Computed values

* AgCoSe2 [C2/m]: r2SCAN interband onset 0.83 eV, sunlight absorbed by an opaque piece 58 %, daylight through a 10 nm film 27 %, width of hyperbolic range 0.00 eV, mean interband ε2 from 800 to 2500 nm 5.2